We ran DFT (LDA) on Sn replacing Si in ZrCo3Si2 (space group P6/mmm) (1 of 12 replaced) (remark: doubtful: it includes the strain energy of another functional's geometry) and found that its substitutional energy is 2.71 eV.